NbZrN2 (P-6)
functional: GGA-PBEsol
density ρ: 7.381 g/cm3
mean nearest-neighbour distance: 2.155 Å
lattice constant a: 5.285 Å
c lattice constant: 5.918 Å
Nb-site bond length averaged over the 6 nearest neighbours: 2.172 Å

SnInPt (F-43m), uniaxially strained by +2.4% along [001]
functional: GGA-PBEsol
density ρ: 10.77 g/cm3
mean nearest-neighbour distance: 2.780 Å
shortest In–neighbor distance in the first coordination shell: 2.780 Å
longest In–neighbour distance in the first coordination sphere: 2.780 Å
strain averaged over the two transverse directions: -0.833 %